Computed values

Compound & System & Functional & Remark & Standard Gibbs energy change at 25 °C [kJ/mol] \\
\hline
the aqueous conversion of [Cd(C6H5O7)(H2O)5]⁻ (capped trigonal prismatic, singlet, ligand bound by 1 alcohol OH and 1 carboxyl O, protonated at coordinated alcohol O) to [Cd(C6H5O7)(H2O)3]⁻ (octahedral, singlet, ligand bound by 1 alcohol OH and 2 carboxyl O, protonated at coordinated alcohol O) & balanced by liquid water; ligand, in any protonation state: citrate & LC-ωPBE-D3(BJ)/SMD//B3LYP-D4 with no outer waters & not checked against measurements & -25.4 \\
aqueous conversion of [Fe(NH3)(OH)(H2O)3]⁺ (trigonal bipyramidal, quintet) to [Fe(NH3)(OH)(H2O)4]⁺ (octahedral, quintet) & balanced by liquid water & PBE0-D3(BJ)/SMD//B3LYP-D4 with no outer waters & not checked against measurements & 6.4 \\
aqueous conversion of [Bi(HO2)2(H2O)4]⁺ (octahedral, singlet, ligand bound by 2 O, protonated at O ×2) to [Bi(HO2)2(H2O)5]⁺ (pentagonal bipyramidal, singlet, ligand bound by 2 O, protonated at O ×2) & balanced by liquid water; ligand, in any protonation state: peroxide & ωB97M-V/SMD//B3LYP-D4 with 12 explicit outer waters and a learned potential's vibrations & not checked against measurements; unsure by about 10 kJ/mol & 3.0 \\
aqueous conversion of [Zr(O2)(OH)3(H2O)]⁻ (roughly trigonal prismatic, singlet, ligand bound by 2 O) to [Zr(O2)(OH)3]⁻ (trigonal bipyramidal, singlet, ligand bound by 2 O) & balanced by liquid water; ligand, in any protonation state: peroxide & ωB97M-V/SMD//B3LYP-D4 with no outer waters & not checked against measurements & 5.0 \\
aqueous conversion of [In(C5H5N)(H2O)5]³⁺ (octahedral, singlet, ligand bound by 1 ring N) to [In(C5H5N)(H2O)6]³⁺ (pentagonal bipyramidal, singlet, ligand bound by 1 ring N) & balanced by liquid water; ligand, in any protonation state: pyridine & LC-ωPBE-D3(BJ)/SMD//B3LYP-D4 with no outer waters & not checked against measurements & 25.9 \\
aqueous conversion of [Cu(C2H4NO2)(H2O)3]⁺ (square pyramidal, doublet, ligand bound by 1 O on N and 1 carbonyl O, protonated at amide N) to [Cu(C2H4NO2)(H2O)2]⁺ (square planar, doublet, ligand bound by 1 O on N and 1 carbonyl O, protonated at amide N) & balanced by liquid water; ligand, in any protonation state: acetohydroxamate & r2SCAN-D4/SMD//B3LYP-D4 with no outer waters & not checked against measurements & 8.4 \\
aqueous conversion of [Zn(C6H5O7)(H2O)3]⁻ (octahedral, singlet, ligand bound by 1 alcohol OH and 2 carboxyl O, protonated at coordinated alcohol O) to [Zn(C6H5O7)(H2O)4]⁻ (octahedral, singlet, ligand bound by 1 alcohol OH and 1 carboxyl O, protonated at coordinated alcohol O) & balanced by liquid water; ligand, in any protonation state: citrate & PBE0-D3(BJ)/SMD//B3LYP-D4 with no outer waters & not checked against measurements & 19.4 \\
the aqueous conversion of [Mn(C4H4O6)(H2O)3] (octahedral, sextet, ligand bound by 1 alcohol OH and 2 carboxyl O, protonated at alcohol O and coordinated alcohol O) to [Mn(C4H4O6)(H2O)4] (octahedral, sextet, ligand bound by 2 carboxyl O, protonated at alcohol O ×2) & balanced by liquid water; ligand, in any protonation state: L-tartrate & ωB97M-V/SMD//B3LYP-D4 with 12 explicit outer waters and a learned potential's vibrations & not checked against measurements; unsure by about 10 kJ/mol & 2.0 \\